With PW6B95-D3(BJ)//ωB97X-D3(BJ), we obtain for the silyl-transfer reaction Ti(CH$_{3}$)Cl$_{3}$ + SiH$_{2}$Cl$_{2}$ → Ti(SiHCl$_{2}$)(CH$_{3}$)Cl$_{2}$ + HCl in the gas phase (remark: not checked against measurements) a ΔH$_{rxn}$ at 298 K of 176.7 kJ mol⁻¹.

With hybrid DFT (HSE06), we obtain for the C-C pair (C$_\text{S}$–C$_\text{S}$) in molybdenite (molybdenum disulphide) (space group P6$_{3}$/mmc) (2H phase, experimental lattice parameters, charge state -1, D$_{3h}$ symmetry) a d(C–C) at the defect of 1.665 angstrom.

With HSE06 on r²SCAN geometries, we obtain for P on Ga's site at the Ga core of the 90° Shockley partial in gallium arsenide (space group F$\bar{4}$3m) (Burgers vector 1/6⟨112⟩, line along ⟨110⟩, glide plane (111), core structure: glide set, with the double-period reconstruction, one defect per 16.0 Å of line) (remark: the same calculation in r2SCAN missed its lab check in Si; includes the potential of a charged line, which depends on the cell) a dislocation binding energy for a Fermi level 0.45 eV above the valence band maximum, positive if attractive of 1.81 eV and a dislocation binding energy for a Fermi level 1.19 eV above the valence band maximum, positive if attractive of 1.60 eV.

With DFT (r2SCAN), we obtain for a Ga atom (with a share of the trapped electrons; neighbours O at 1.94, 1.97 and 2.06 Å; nearest metal Zn at 2.44 Å; 3.0 Å from the defect) at interstitial H (charge -1; as a hydroxyl; nearest metals Ga at 2.4 Å, Zn at 2.7 Å, Ga at 2.7 Å, Ga at 3.0 Å and Zn at 3.1 Å) in amorphous ternary oxide containing gallium and zinc in a mole ratio of 2 to 1 (remark: such values missed their lab check; a learned potential made the glass; metals trap two of the electrons) a ⁷¹Ga quadrupolar coupling constant C_Q of -23.7 MHz and an electric field gradient asymmetry parameter of 0.82.

With a collision-limit estimate on ωB97M-V//PBE0-D3(BJ), we obtain for the gas-phase reaction ZrEt(OMe)3 → Zr(OMe)3 + Et (remark: not checked against measurements) a log10 of an upper bound on the high-pressure rate constant in s⁻¹ at 400 °C of -1.7.

Calculations on a surface N atom (bonded to H and Si, and to Al of the adsorbate; 0.1 Å below the adsorbate-free surface's top heavy atom) beside the adsorbed product of the step N-H* + AlMe2(OiPr) → N-AlMe(OiPr)* + CH4 on α-cristobalite SiO$_{2}$(101) slab carrying 4.9 NH$_{2}$ per nm² of surface (surface coverage 0.61 nm⁻²) with r²SCAN ΔSCF on r²SCAN+rVV10 geometries (remark: its lab check passed, but had no case like this; one of several forms of this termination; the surface is metastable, as it has a lower form; the product may have lower forms) yield a N 1s core-level binding energy (CLBE, from the surface's pre-adsorption vacuum level, aligned to one measured peak) of 401.57 eV.

Calculations on SiF$_{4}$/wz-ZnO(10$\bar{1}$0) (clean) (molecularly adsorbed at 0.75 per nm²) with r²SCAN+rVV10 yield a Bader charge on the adsorbate (net, positive for electron loss) of -0.01 e and a vacuum-level change caused by the adsorbate of 0.65 eV.

With DFT (r2SCAN), we obtain for an O atom (bonded to 1 In, 1 Ga and 2 Zn; 3.70 Å from the defect) at an O vacancy with one H 2.9 Å away (charge -1; as H on metal; the missing O was bonded to 2 Ga and 1 Zn; the metals nearest to the vacant site are In at 2.1 Å, In at 2.1 Å, Zn at 2.2 Å, Zn at 3.3 Å and Ga at 3.4 Å) in In-Ga-Zn oxide (amorphous, 2:1:2 metal atomic ratio) (remark: not checked against measurements; a learned potential made the glass; it may ionize in a larger cell; metals trap two of the electrons, and in HSE06 such forms are almost never as stable as charge +1; includes a lasting rearrangement of the glass; without the cell's charged background, about 0.2 eV higher per unit of positive charge; with the core hole its sign may differ) an initial-state O 1s core-level shift (CLS) from the mean O binding energy in the defect-free film of 0.06 eV and an initial-state ΔBE(O 1s) vs. the same atom without the defect of -0.26 eV.

With PBEsol on r²SCAN+rVV10 geometries, we obtain for a RuAl(110)/Pca2_1-Hf$_{0.5}$Zr$_{0.5}$O$_{2}$(001)/RuAl(110) heterostructure under short-circuit boundary conditions (8 cation planes thick, ordered alloy, CsCl-type RuAl strained to fit the film, abrupt single-domain model, polarization counted from cubic fluorite, with 1/2 O removed and 1/2 F added for each outermost cation at its top interface, polarized toward the top interface) (remark: not checked against measurements) an n-type Schottky barrier shift at the top interface with respect to the stoichiometric case of 0.52 eV.

Calculations on aqueous oxidation of a corner SiF-Si linkage in an H-terminated 10-atom Si cluster that represents the (111) surface, by H$_{2}$O$_{2}$ in the presence of NH$_{3}$ (stepwise oxidation mechanism, with 3 additional explicit waters, etchant as a preformed complex at 1 M) with r²SCAN-D4/SMD//B3LYP-D4 (remark: this method missed its lab check) yield a free energy of the pre-reaction complex with respect to the isolated reactants at 25 °C of 28.6 kJ mol⁻¹, a free energy of TS1 (Si–O formation with H transfer) relative to the isolated reactants at 25 °C of 34.3 kJ mol⁻¹, a ΔG(INT) vs. separated reactants (adduct, 25 °C) of 18.4 kJ mol⁻¹, a ΔG(TS2) vs. separated reactants (Si–O formation, Si–Si and O–O scission, H transfer, 25 °C) of 1.1 kJ mol⁻¹ and a ΔG of the product complex vs. separated reactants (25 °C) of -474.6 kJ mol⁻¹.

With RPBE//rev-vdW-DF2, we obtain for the reaction Ti(CH3CH(CH3)O)4* → Ti(CH3CH(CH3)O)3* + CH3CH(CH3)O* on Si-terminated C54-TiSi2(111) precovered with 7.7 CH3 per nm² (in-plane cell area 1.82 nm²) (remark: the surface itself rearranges; an adsorbed state may be short-lived; the layer rearranges into a higher form than its reference, and a lower one may exist; a lower path, on which other bonds change too, may exist; the reactant is unbound in this method, so this means little) an E$_{a}$ from the adsorbed reactant of 5.06 eV.

With harmonic transition-state theory on RPBE//rev-vdW-DF2, we obtain for the reaction NH$_{3}$* + F* → NH$_{2}$* + HF* on Al/Cu-terminated η2-CuAl(001) (axes b < c < a) a common logarithm of the rate constant of the back reaction in s⁻¹ per site, at 300 °C and unit coverages of 9.1.